Simulation summary

HSE06-D3(BJ)//r²SCAN+rVV10 gives the etch step (*O)3SiCl + HCl(g) + H2O(g) → (*O)2SiCl2 + *OH + H2O(g) (HCl breaking the Si-O back bond, with H2O as the proton's relay) on α-cristobalite SiO2(101) with 4.9 Cl per nm² (1.63 nm² cell) (remark: not checked against measurements) an E(slab with both reactants co-adsorbed) − E(slab) − ΣE(isolated molecules) of -0.61 eV, an energy of the separated products relative to the separated reactants of 1.25 eV, a net energy change from separated reactants to separated products at the best site located of 0.25 eV and a final-state energy relative to the separated reactants (products still adsorbed) of 0.86 eV. HSE06-D3(BJ)//r²SCAN+rVV10 predicts that the etch step (*N)2Si(OH)2 + H2O(g) + H2O(g) → (*N)Si(OH)3 + *NH + H2O(g) (H2O breaking the Si-N back bond, with a second H2O as the proton's relay; once the site has reacted with 1 H2O) on amorphous Si3N4 slab bearing 4.3 NH2 and 4.3 NH per square nanometer of surface (Si site with initial bond lengths Si-O 1.65, 1.66 Å and Si-N 1.74, 1.74 Å, breaking the 1.74 Å bond, 1.16 nm² cell) (remark: not checked against measurements; one patch of a glass that a learned potential made; one site of one small amorphous model; the surface is metastable, as it has a lower form) has an E(slab with both reactants co-adsorbed) − E(slab) − ΣE(isolated molecules) of -1.14 eV and a net energy change from separated reactants to separated products at the best site located of -1.37 eV.